## HfTe (#186)
MS-PBEl results
remark: doubtful: the k-mesh, or the interpolation on it, may be too coarse
density of states within about 0.2 eV of the Fermi energy: 0.634 states/eV per atom
mean Fermi speed: 1.815 10⁵ m/s

## WVC2 (#166), lattice fixed to that of WTiC2
PBEsol results
density of states within about 0.2 eV of the Fermi energy: 0.558 states/eV per atom
mean Fermi speed: 5.415 10⁵ m/s
direction-averaged Drude plasma frequency: 7.021 eV
free-carrier plasma energy in the ab plane: 7.085 eV
Drude plasma frequency for light polarized along c: 6.891 eV
direction-averaged resistivity scaling figure of merit (ρ0λ): 5.966 10⁻¹⁶ Ω m²

## InAu2Sb (Pm), +1.5% uniaxial strain along [010]
LDA results
density of states within about 0.2 eV of the Fermi energy: 0.404 states/eV per atom
mean Fermi speed: 9.025 10⁵ m/s

## BaAgO2 (#123)
PBEsol+D3(BJ) results
density of states within about 0.2 eV of the Fermi energy: 0.174 states/eV per atom
mean Fermi speed: 7.595 10⁵ m/s

## EuTi2Ir2 (#139)
LDA (VWN) results
density of states within about 0.2 eV of the Fermi energy: 1.438 states/eV per atom
electron spin polarization in an energy window around EF: 40.95 %
maximum site-projected spin moment: 6.630 μ_B

## Al2Cu (#47)
optB86b-vdW results
density of states within about 0.2 eV of the Fermi energy: 0.295 states/eV per atom

## YCo2Ge2 (#139), ε_biax = +3% in the (001) plane, all other strains zero
WC results
density of states within about 0.2 eV of the Fermi energy: 0.886 states/eV per atom

## Pb2Si5C (#35)
WC results
density of states within about 0.2 eV of the Fermi energy: 0.302 states/eV per atom

## BaSnZnSb2 (#36)
vdW-DF3-opt2 results
density of states within about 0.2 eV of the Fermi energy: 0.129 states/eV per atom

## Lu3GaC (Pm-3m)
HSE03 results
density of states within about 0.2 eV of the Fermi energy: 0.086 states/eV per atom

## GaSe (#194), NiAs-type starting geometry
HSE06+D3(BJ) results
density of states within about 0.2 eV of the Fermi energy: 0.234 states/eV per atom
mean Fermi speed: 10.46 10⁵ m/s

## SbB3P2As2 (#156), lattice fixed to that of AlB3P2As2
PBEsol results
density of states within about 0.2 eV of the Fermi energy: 0.340 states/eV per atom

## Sr2AgO4 (I4/mmm)
MS-PBEl results
density of states within about 0.2 eV of the Fermi energy: 0.096 states/eV per atom

## Y2Pt6B (Fm-3m), on the lattice of Y2Ni6B
HSEsol results
density of states within about 0.2 eV of the Fermi energy: 0.604 states/eV per atom

## Ta5Fe (P4/mmm), +2.4% biaxial strain in the (100) plane
HSEsol results
density of states within about 0.2 eV of the Fermi energy: 0.761 states/eV per atom
electron spin polarization in an energy window around EF: 14.87 %
maximum site-projected spin moment: 2.444 μ_B
strain energy per atom: 15.53 meV atom⁻¹
avg. in-plane stress (+ = tension): 5.459 GPa

## Ru2Ir (#187)
r2SCAN results
density of states within about 0.2 eV of the Fermi energy: 0.784 states/eV per atom

## Hf2AgCu (P4mm)
HSE06 results
density of states within about 0.2 eV of the Fermi energy: 0.443 states/eV per atom
mean Fermi speed: 5.187 10⁵ m/s

## CaLa2Zn3 (#123)
AM05 results
density of states within about 0.2 eV of the Fermi energy: 0.721 states/eV per atom

## Ti4CoPd (#123)
r2SCAN+SOC results
density of states within about 0.2 eV of the Fermi energy: 0.647 states/eV per atom
maximum site-projected spin moment: 1.133 μ_B
maximum absolute site-resolved orbital moment m_orb: 0.034 μ_B

## SrAgSi3 (#107)
r2SCAN results
density of states within about 0.2 eV of the Fermi energy: 0.220 states/eV per atom

## ZrPt2Ni (P4/mmm)
optPBE-vdW results
density of states within about 0.2 eV of the Fermi energy: 0.305 states/eV per atom
mean Fermi speed: 2.522 10⁵ m/s
polycrystalline shear modulus in the Voigt-Reuss-Hill approximation: 88.03 GPa
VRH-averaged elastic modulus E: 230.1 GPa
C11: 284.4 GPa
C12: 156.7 GPa

## PdGe (#166)
optB88-vdW results
density of states within about 0.2 eV of the Fermi energy: 0.418 states/eV per atom
mean Fermi speed: 8.766 10⁵ m/s

## hexagonal WC (#187), +1.5% (11-20) biaxial strain
r2SCAN+SOC results
density of states within about 0.2 eV of the Fermi energy: 0.123 states/eV per atom
strain energy per atom: 13.16 meV atom⁻¹
avg. in-plane stress (+ = tension): 13.23 GPa

## Ba3MgAg2 (#123), lattice fixed to that of Ca3MgAg2
AM05 results
density of states within about 0.2 eV of the Fermi energy: 0.918 states/eV per atom

## Cu2NbAs2 (P-3m1)
PBEsol results
density of states within about 0.2 eV of the Fermi energy: 0.642 states/eV per atom
polycrystalline shear modulus in the Voigt-Reuss-Hill approximation: 38.03 GPa
VRH-averaged elastic modulus E: 104.5 GPa
C11: 192.5 GPa
C12: 98.34 GPa
C13: 121.7 GPa

## YAuZnAl2 (#107)
r2SCAN+SOC results
density of states within about 0.2 eV of the Fermi energy: 0.345 states/eV per atom

## Mo2C (#164)
LDA results
density of states within about 0.2 eV of the Fermi energy: 0.473 states/eV per atom
mean Fermi speed: 6.346 10⁵ m/s

## YAu3P (#107)
mBEEF results
remark: doubtful: it relaxed to a cell whose proportions differ from the given one's by over 8%
density of states within about 0.2 eV of the Fermi energy: 0.311 states/eV per atom

## Ti3Mo (#71)
HSE06 results
density of states within about 0.2 eV of the Fermi energy: 0.761 states/eV per atom
mean Fermi speed: 3.709 10⁵ m/s
polycrystalline shear modulus in the Voigt-Reuss-Hill approximation: 59.77 GPa
VRH-averaged elastic modulus E: 157.8 GPa
Poisson's ratio from the Hill-averaged bulk and shear moduli: 0.320
longitudinal acoustic velocity (polycrystalline average): 6.129 km s⁻¹

## SrAgO2 (P4/mmm), +0.8% uniaxial strain along [001]
HSE06 results
density of states within about 0.2 eV of the Fermi energy: 0.125 states/eV per atom
strain energy per atom: 0.377 meV atom⁻¹
stress along the uniaxial loading direction (positive for tension): 1.076 GPa

## Cu4As (#87), uniaxial strain ∥ [110]: -1.2%
PBEsol results
density of states within about 0.2 eV of the Fermi energy: 0.295 states/eV per atom
strain energy per atom: 0.533 meV atom⁻¹
stress along the uniaxial loading direction (positive for tension): -1.177 GPa

## ZnAl5 (P-1)
r2SCAN results
remark: doubtful: the cells may differ in a second way, such as a distortion that only some of them made, so their differences needn't come from the stated change
density of states within about 0.2 eV of the Fermi energy: 0.339 states/eV per atom